{"formula": "HgZnSSe", "sg": "P3m1", "xc": "Stillinger-Weber (force field)", "volume [Å³/atom]": 24.0}
{"formula": "SiGeN2O", "sg": "Cm", "case": "1 + 1 superlattice", "xc": "PBE", "volume [Å³/atom]": 13.2}
{"formula": "InTe", "case": "2D form, two layers, parallel, Te over In", "xc": "LDA", "remark": "doubtful", "electron affinity [eV]": 4.23}
{"formula": "orthorhombic YBiO2Cl2", "sg": "Pmm2", "case": "3 + 3 superlattice", "xc": "LDA", "mean distance from Bi to its 4 nearest neighbours [Å]": 2.267}
{"formula": "SnBiSbTe4", "case": "2D form, two layers, turned 180°, Te over Te", "xc": "r2SCAN+rVV10", "theoretical band gap [eV]": 0.78}
{"formula": "tetragonal Cu2MnSnSe2S2", "sg": "P-421m", "case": "2 + 2 superlattice", "xc": "PET-OMat-S (machine-learned potential)", "bulk modulus [GPa]": 59}
{"formula": "trigonal TiReS2Te2", "sg": "P3m1", "xc": "rev-vdW-DF2", "volume [Å³/atom]": 22.0}
{"formula": "Ga2AsP", "sg": "P-4m2", "case": "2 + 2 superlattice", "xc": "PBE", "shear modulus (Hill average) [GPa]": 45.64, "Young's modulus (Hill average) [GPa]": 112.0, "Poisson's ratio (Hill average)": 0.227, "Vickers hardness (empirical estimate) [GPa]": 6.892, "longitudinal speed of sound in a polycrystal [km/s]": 5.312, "transverse speed of sound in a polycrystal [km/s]": 3.157}
{"formula": "orthorhombic BeBrCl", "sg": "Pbam", "case": "1 + 1 superlattice", "xc": "PBE+D3(BJ)", "hole mass (harmonic mean over directions) [m_e]": 2.072}
{"formula": "HfSeTe", "case": "2D form", "xc": "PBE", "density of states within about 0.2 eV of the Fermi level [states/eV per atom]": 0.203}
{"formula": "InS", "case": "2D form, two layers, parallel, S over S", "xc": "PBE+D3(BJ)", "electron affinity [eV]": 4.64}
{"formula": "monoclinic Mo4S4Se3Te", "sg": "Pm", "xc": "LDA", "hole mass (harmonic mean over directions) [m_e]": 0.952}
{"formula": "trigonal LaYCF", "sg": "P3m1", "case": "3 + 3 superlattice", "xc": "PBEsol", "energy of formation [eV/atom]": -1.55}
{"formula": "monoclinic MgCdZn2O4", "sg": "Pm", "case": "1 + 1 superlattice", "xc": "PBE", "hole mass (harmonic mean over directions) [m_e]": 0.508}
{"formula": "orthorhombic Ga2NAs", "sg": "Pmn21", "xc": "PBEsol", "density [g/cm³]": 5.826, "mean distance to the nearest neighbour [Å]": 2.082, "lattice constant a [Å]": 3.532, "lattice constant b [Å]": 6.359, "lattice constant c [Å]": 5.796, "mean distance from As to its 4 nearest neighbours [Å]": 2.395}
{"formula": "hexagonal HfTiCN", "sg": "P-6m2", "case": "2 + 2 superlattice", "xc": "MACE-MPA-0 (machine-learned potential)", "volume [Å³/atom]": 11.1}
{"formula": "trigonal Ga2Al2SiCO2", "sg": "P3m1", "case": "2 + 2 superlattice", "xc": "PBEsol", "volume [Å³/atom]": 13.7}
{"formula": "GeSSe", "case": "2D form, two layers, turned 180°, S over Ge", "xc": "PBEsol+D3", "theoretical band gap [eV]": 0.00}
{"formula": "triclinic GaBiSb2Se6", "sg": "P1", "case": "2 + 2 superlattice", "xc": "PBE", "hole mass (harmonic mean over directions) [m_e]": 0.653}
{"formula": "SrSeS", "sg": "Cmmm", "case": "1 + 1 superlattice", "xc": "optB88-vdW", "mean electron mass [m_e]": 0.71}
{"formula": "SbBiSeTe2", "case": "sheet, two layers, turned 180°, Te over Se", "xc": "PBE+D3(BJ)", "binding energy of the two layers [J/m²]": 0.415}
{"formula": "TaSiC2", "sg": "P63mc", "xc": "PBEsol", "volume [Å³/atom]": 12.2}
{"formula": "monoclinic In4AlGaN6", "sg": "Pm", "case": "1 + 1 superlattice", "xc": "B3LYP", "theoretical band gap [eV]": 1.63}
{"formula": "Pt3Se4Te2", "case": "2D form", "xc": "r2SCAN", "remark": "doubtful: it includes the strain energy of another functional's geometry", "energy of formation [eV/atom]": -0.39}
{"formula": "monoclinic Pt3PdSi2Ge2", "sg": "Pm", "case": "1 + 1 superlattice", "xc": "PET-OMat-S (machine-learned potential)", "volume [Å³/atom]": 16.0}
{"formula": "trigonal CsKSn2P2", "sg": "P3m1", "case": "2 + 2 superlattice", "xc": "PBEsol", "mean electron mass [m_e]": 0.14}
{"formula": "rhombohedral BiFeO3", "sg": "R3c", "xc": "PBEsol", "remark": "not the ground state", "spin polarisation near the Fermi level [%]": -57.78, "largest spin moment on one atom [μB]": 2.795, "measured": "ordered moment = 3.7 μB (perovskite, for Fe, neutron diffraction)"}
{"formula": "tetragonal Al2SbAs", "sg": "P-4m2", "case": "1 + 1 superlattice", "xc": "PET-OMAD-S+D3(BJ) (machine-learned potential)", "shear modulus (Hill average) [GPa]": 32.41, "Young's modulus (Hill average) [GPa]": 82.85}
{"formula": "TiMoGe2", "sg": "P-6m2", "xc": "rSCAN", "density of states within about 0.4 eV of the Fermi level [states/eV per atom]": 0.598}
{"formula": "SiSSe", "case": "2D form, two layers, parallel, Se over S", "xc": "LDA", "remark": "doubtful", "electron affinity [eV]": 5.86}
{"formula": "HfTe2", "case": "2D form, two layers, parallel, Te over Hf", "xc": "PBE+D3(BJ)", "density of states within about 0.2 eV of the Fermi level [states/eV per atom]": 0.272, "binding energy of the two layers [J/m²]": 0.425}
{"formula": "FeW", "sg": "Pm-3m", "case": "1 + 1 superlattice", "xc": "MS2", "volume [Å³/atom]": 13.4}